r2SCAN+SOC predicts that Y4BSe2S (Cmmm) has an average volume per atom of 22 Å³/atom. r²SCAN gives orthorhombic NbTa2AsP2 (Amm2, orthorhombic) a cell length a of 3.356 Å, a length of lattice vector b of 10.08 Å, a unit-cell parameter c of 5.813 Å, a density of 9.993 g/cm³, a mean nearest-neighbour distance of 2.552 Å and a min. internuclear distance of 2.538 Å. GGA-PBEsol gives chlorine replacing carbon (Cl(C)) (next to 4 Hf, 1 Nb and 1 Ta) in tetragonal NbTaHf2C4 (I4/mmm, tetragonal) (1 in every 16 substituted) a density of states N(E) averaged over approximately EF ± 0.4 eV of 0.277 states/eV per atom. PET-OMat-S (machine-learned potential) predicts that monoclinic Zn3Cd2Se2Te3 (Cm, monoclinic) has a formation enthalpy of -0.5 eV per atom.